Simulation summary

Calculations on monoclinic Ba4Bi5Zn [C2/m] with r2SCAN (remark: doubtful: the cell and its end members may not have kept one structure) yield a mixing enthalpy with respect to Immm Ba2Zn3 and Immm Ba2Bi3 of -34.46 meV atom⁻¹.